Simulation summary

According to DFT-LDA, La8AsTe4S3 (R-3m) has a density of states within about 0.4 eV of the Fermi level of 0.408 states/eV per atom.
According to vdW-DF-cx, Co6CaSb4 (P-6m2) has a density of states within about 0.4 eV of the Fermi level of 1.010 states/eV per atom, a spin polarisation near the Fermi level of -14.33 % and a largest spin moment on one atom of 0.391 μB.
According to r²SCAN, a neutral hafnium-site vacancy (site 2 of 2) in SnHf4AsN2 (P-6m2) (32-atom host supercell) (remark: doubtful) has a density of states within about 0.4 eV of the Fermi level of 0.316 states/eV per atom.
According to WC, Cl substituting for B in α-MoB2 (P6/mmm) (1 in 16) has a density of states within about 0.4 eV of the Fermi level of 0.406 states/eV per atom.
At the DFT-LDA level, Ga4CuAg (P4/mmm) shows a density of states within about 0.4 eV of the Fermi level of 0.312 states/eV per atom.
According to rVV10, a neutral niobium interstitial in NbZr2Hf2S10 (P-3m1) (45-atom host supercell) has a density of states within about 0.4 eV of the Fermi level of 0.389 states/eV per atom.
According to HSE, YIrGa (Pnma) has a density of states within about 0.4 eV of the Fermi level of 0.463 states/eV per atom.
According to HISS, a tin dopant on an indium site in In2Rh3Y3 (P6_3/mcm) (substitution level 1/8) has a density of states within about 0.4 eV of the Fermi level of 0.460 states/eV per atom.